crystal; symmetry; theory; mean atomic volume [Å³/atom]
ZrCoNi2P; I4/mmm; r2SCAN+rVV10; 13